{"compound": "Al2La", "space_group": "Fd-3m", "system": "La interstitial (La_i), displacing one Al atom from its lattice site", "method": "RPBE + dilute-defect thermodynamics", "remark": "not checked against measurements", "low-temperature effective formation energy at exact stoichiometry [eV]": 4.06}
{"compound": "elementary step *ZnF + *H → *Zn + *HF over Rh(111)", "method": "optB88-vdW//rev-vdW-DF2", "remark": "the same calculation in rev-vdW-DF2 missed its lab check; the saddle is only one stage's, and another may be higher; DFT didn't follow the whole path", "barrier height from the separately adsorbed reactants [eV]": 0.91}
{"compound": "the gas-phase dissociative electron attachment e⁻ + Ta(NtBu)(NH2) → Ta(NH2) + NtBu⁻", "method": "PBE0-D3(BJ)//ωB97X-D3(BJ)", "remark": "not checked against measurements", "Eth (thermochemical, 0 K) [eV]": 5.60}
{"compound": "intralayer interstitial Ti in free-standing monolayer WSe2 (2H phase)", "method": "HSE06 hybrid DFT", "remark": "the same atoms are lower as another defect; not checked against measurements", "binding energy of the free neutral atom to the sheet (positive if bound) [eV]": 0.94}
{"compound": "SiC", "space_group": "P63mc", "system": "4H, (0001)[2-1-10] shear, all other stress components relaxed", "method": "GGA-PBEsol", "remark": "not checked against measurements", "engineering shear strain at peak shear stress [%]": 29.9}
{"compound": "the reaction Al(CH3)Br2* → AlBr2* + CH3* on W(110)", "method": "harmonic transition-state theory on RPBE//rev-vdW-DF2", "remark": "a bond is so stretched that an adsorbate may be little more than its pieces; only an estimate, as no saddle converged; a reactant or product has no intact minimum", "300 °C reverse rate constant per site at unit coverages, log10(k/s⁻¹)": -4.2}
{"compound": "Pca2_1 HfO2 (101) slab in vacuum (7 cation layers)", "system": "polar axis [001], no adsorbates", "method": "r2SCAN+rVV10", "remark": "not checked against measurements; includes the effect of the field from its faces' net charge; it may have no barrier to the lower form; only metastable", "surface excess energy per unit area relative to the parent crystal, averaged over both sides [J m⁻²]": 2.335, "relative energy with the bulk monoclinic (P21/c) phase set to zero [meV per cation]": 802.4, "relative energy (vs. this slab's lowest-energy structure found) [meV per cation]": 8}
{"compound": "gas-phase reaction AlH2(CH3CH(CH3)O) → AlH(CH3CH(CH3)O) + H", "method": "ωB97M-V//PBE0-D3(BJ)", "remark": "not checked against measurements", "reaction enthalpy at 298 K [kJ mol⁻¹]": 360.2}
{"compound": "C-for-O substitution with extra F near the interface of a-SiO2 capping a-InGaZnO4 (model 2)", "system": "depth in a-InGaZnO4 = 2.0 Å, relative to interface 1", "method": "HISS", "remark": "one site in one model; the glass itself may hold the carrier; includes a wider rearrangement of the stack; the same calculation in HSE06 missed its lab check", "ε(+3/+1) − E_VBM, a-InGaZnO4 [eV]": 3.28}
{"compound": "gas-phase reaction BiH2(vinyl) → BiH3 + C2H2", "method": "transition-state theory on PBE0-D3(BJ)//ωB97M-V", "remark": "not checked against measurements; a lower saddle may have been missed", "base-10 logarithm of the high-pressure limiting rate constant (in s⁻¹) at 200 °C": -16.8, "base-10 logarithm of the high-pressure limiting rate constant (in s⁻¹) at 300 °C": -11.4, "base-10 logarithm of the high-pressure limiting rate constant (in s⁻¹) at 400 °C": -7.6}
{"compound": "Si–Ca pair (neutral atoms, isolated)", "system": "pair potential normalized to the Coulomb repulsion of the bare nuclei, lowest electronic state obtained", "method": "scalar-relativistic r2SCAN", "remark": "not checked against measurements", "Coulomb screening function at an internuclear distance of 0.15 Å": 0.370, "Coulomb screening function at an internuclear distance of 0.2 Å": 0.283, "Coulomb screening function at an internuclear distance of 0.25 Å": 0.223, "Coulomb screening function at an internuclear distance of 0.3 Å": 0.183, "Coulomb screening function at an internuclear distance of 0.35 Å": 0.152, "Coulomb screening function at an internuclear distance of 0.4 Å": 0.123}
{"compound": "the gas-phase dissociation CoI2⁺ → CoI⁺ + I", "method": "ωB97M-V//ωB97X-D3(BJ)", "remark": "not checked against measurements; includes a large, rough spin-orbit shift; a ground state's spin is unsure", "E_diss at 0 K [eV]": 1.44}